{"compound": "CaLaMg", "space_group": "I4mm", "method": "SevenNet-l3i5 (machine-learned potential)", "E_f [eV per atom]": -0.06}
{"compound": "SrTlO3", "space_group": "Pm-3m", "method": "RPA@r2SCAN", "E_f [eV per atom]": -1.33}
{"compound": "Rb4HfS4", "space_group": "I-42m", "method": "GGA-PBEsol", "E_f [eV per atom]": -1.31}
{"compound": "B6PAs3Sb2", "space_group": "P3m1", "method": "r²SCAN", "E_f [eV per atom]": 0.07}
{"compound": "W2GaC", "space_group": "R-3m", "method": "r²SCAN", "E_f [eV per atom]": 0.16}
{"compound": "H8P2ClF", "space_group": "F-43m", "method": "r2SCAN+D3(BJ)", "remark": "doubtful: it includes the strain energy of another functional's geometry", "E_f [eV per atom]": -0.36}
{"compound": "Cs2ReF2I4", "space_group": "I4/mmm", "method": "GGA-PBEsol", "E_f [eV per atom]": -1.37}
{"compound": "HfZr2Pd4Ge2Si2", "space_group": "Immm", "method": "GGA-PBEsol", "E_f [eV per atom]": -0.89}